DFT results

formula	symmetry	method	result
BaMoO₃	C222₁	r2SCAN+U	hole mass (along a) 1.3 m_e; hole mass (along c) 8.5 m_e; hole mass (along b) 12 m_e
ScSBr	Pmmn	r2SCAN+rVV10	hole mass (along a) 0.39 m_e; hole mass (along b) 0.69 m_e; hole mass (along c) 4.6 m_e
ScTaS₄	P2/m	r2SCAN+rVV10	hole mass (along c) 0.27 m_e; hole mass (along b) 1.3 m_e; hole mass (along a) 1.8 m_e
NaCdBr₃	R3̄	r2SCAN+rVV10	hole mass (in the ab plane) 1.9 m_e; hole mass (along c) 5.9 m_e
Tl₂MnCl₃F	Immm	r2SCAN+U+rVV10	hole mass (along b) 3.1 m_e; hole mass (along a) 3.6 m_e; hole mass (along c) 6.3 m_e
Ni(NO₃)₂·4H₂O	P1̄	r2SCAN+U+rVV10	hole mass (at 14° from b) 1.9 m_e; hole mass (at 16° from the normal to the bc plane) 8.6 m_e
C₁₈H₉N₅	P1̄	r2SCAN+rVV10	hole mass (at 10° from [110]) 9.3 m_e; hole mass (at 6° from [1−10]) 15 m_e
In₂(BF₄)F	Cm	r2SCAN+rVV10	hole mass (along a) 0.071 m_e; hole mass (along b) 34 m_e
C₁₆H₁₄N₂O₄	P1̄	r2SCAN+rVV10	hole mass (along [1−11]) 3.1 m_e; hole mass (at 15° from [111]) 5.3 m_e
Y₆ZnGe₂S₁₄	P3	DFT (r2SCAN)	hole mass (in the ab plane) 2.3 m_e; hole mass (along c) 6.8 m_e
AuInS₂	P2/c	DFT (r2SCAN)	hole mass (at 10° from the normal to the ab plane) 0.27 m_e; hole mass (along b) 1.2 m_e; hole mass (at 10° from a) 1.6 m_e
BaBi₆O₄(PO₄)₄	P1̄	DFT (r2SCAN)	hole mass (at 14° from the normal to the bc plane) 2.6 m_e; hole mass (at 7° from [011]) 6.3 m_e; hole mass (at 14° from [01−1]) 9.8 m_e
RbInBr6	P1	r2SCAN+rVV10	hole mass (at 22° from the normal to the bc plane) 1.3 m_e; hole mass (at 11° from c) 4.3 m_e; hole mass (at 5° from the normal to the ac plane) 15 m_e
Ba₄PaRu₃O₁₂	Cm	DFT (r2SCAN)	hole mass (along b) 2.3 m_e; hole mass (at 6° from c) 9.6 m_e; hole mass (at 6° from the normal to the bc plane) 32 m_e
Li8Sb2Po	Immm	DFT (r2SCAN)	hole mass (along a) 0.22 m_e; hole mass (along b) 0.63 m_e; hole mass (along c) 9.8 m_e
InSe2O5F	C2221	DFT (r2SCAN)	hole mass (along a) 1.9 m_e; hole mass (along c) 4.2 m_e; hole mass (along b) 26 m_e